Simulation summary

Calculations on the reaction O-H* + HfCpCl3 → O-Hf(C5H5)Cl2* + HCl (HfCpCl3 = trichloro(cyclopentadienyl)hafnium) at a full inhibitor layer of butanethiol (bound by BuSH + OH* → C4H9S* + H2O; 3.3 per nm²), less one molecule per cell, on amorphous HfO₂ surface bearing 6.7 OH groups per nm² (1.19 nm² cell, gas at 10 Pa) with transition-state theory on rev-vdW-DF2//r2SCAN+rVV10 (remark: not checked against measurements; one patch of a glass that a learned potential made; with estimated vibrations) yield an Arrhenius activation energy referenced to the adsorbed state at 250 °C of 0.79 eV, a common logarithm of the forward reaction rate coefficient (per second, from the adsorbed state) at 250 °C of 5.5, a common logarithm of the rate coefficient for the reverse process (per second) at 250 °C of 10.3, an Arrhenius-form activation energy for release of the gaseous product from the surface at 250 °C of 0.28 eV, a lg(k_des/s⁻¹) for gaseous product desorption, T = 250 °C of 12.5 and a log10 of the reaction probability at 250 °C of -0.5.